Formula, Space group, Case, Method, Remark, Result
ThCr2Si2-type BaPd2As2, -, at 3 GPa, PET-OMAD-S (machine-learned potential), without LO-TO splitting, maximum zone-center phonon frequency (no LO-TO splitting) 191 1/cm
V3SnO8, P2, -, GGA-PBEsol, -, magnetic moment 0.25 μB/atom
C8H10N2O6, P1, "+2.4% uniaxial strain along [100], other dimensions held", rVV10, -, strain energy 0.678 meV/atom; axial stress under uniaxial loading (tensile positive) 1.007 GPa
GdPd2Ga3, P6/mmm, -, SevenNet-l3i5 (machine-learned potential), -, cell volume per atom 18.0 Å³ per atom
Zr6FeCu5, Immm, -, PET-OMat-S (machine-learned potential), -, cell volume per atom 17.1 Å³ per atom
SnSb3, R-3m, -, r²SCAN, -, DOS near E_F (about ±0.2 eV) 0.286 states/eV per atom
SrPt4Sn, F-43m, -, DFT-LDA, -, calculated band-gap energy 0.00 eV
SnNi3Au3In3, P3m1, -, SevenNet-l3i5 (machine-learned potential), -, C11 95.87 GPa; C12 75.52 GPa; C13 43.21 GPa; C33 54.71 GPa; C44 -41.35 GPa